Calculated properties

| crystal | symmetry | theory | remark | top optical phonon [cm⁻¹] |
|---|---|---|---|---|
| Co3Ni2Ag | P-6m2 | DFT-PBEsol | without LO-TO splitting | 295 |
| ZnPd₄Ti₄ | I4/mmm, no. 139 | PET-OMat-S (machine-learned potential) | without LO-TO splitting | 275 |